{"formula": "OH-terminated α-cristobalite SiO2(101) with 4.9 single Si-OH groups per nm²", "case": "band of the rock of CH3 bonded to In (the higher in wavenumber of 2 such; 2 modes per cell) at the reacting site after the step Hf-O-H* + InMe3 → Hf-O-InMe2* + CH4 (earlier: HfCl4 binds at O-H and loses Cl as HCl, then H2O replaces the grafted group's Cl with OH, releasing HCl (three times)), supercell cross-section 1.6 nm²", "xc": "DFT (PBEsol)", "remark": "not checked against measurements; noisy force constants; the product may have lower forms; rough, from few k-points", "integrated IR absorption intensity per cell, summed over both in-plane polarisations [km/mol]": 77}